r2SCAN meta-GGA predicts that hexagonal Ru-Ir compound Ru3Ir (space group P63/mmc) has a plasma frequency of 8.12 eV, an rms electron group velocity at E_F of 6.72 ×10⁵ m/s, a product of electrical resistivity ρ and carrier mean free path λ of 5.20 ×10⁻¹⁶ Ω m², a ħω_p,min of 7.88 eV, an ω_p,max of 8.58 eV and a ρ_0λ along the best axis of 4.45 ×10⁻¹⁶ Ω m².